| crystal | symmetry | theory | remark | mixing energy relative to YBiS and YPS in the P4/nmm structure [meV/atom] |
|---|---|---|---|---|
| tetragonal Y4BiP3S4 | I-42m, No. 121 | PET-OMat-S (machine-learned potential) | doubtful: the cell and its end members may not have kept one structure | 17.17 |